Simulation summary

Calculations on defect chalcopyrite ZnGa2Te4 with HSE06 yield a computed VBM–CBM gap of 1.8 eV. When ZnGa2Te4 (I-4) is measured, the band gap is 1.35 eV (defect chalcopyrite, 298 K, structure uncertain).

With HSE06, we obtain for K3GaH6 (Cmc2_1) a computed VBM–CBM gap of 4.4 eV.

With HSE06, we obtain for C5H6ClN3O (Pnma) a computed VBM–CBM gap of 5.2 eV.

Calculations on TlSc(SeO4)2 (C2/m) with r²SCAN yield a computed VBM–CBM gap of 4.0 eV.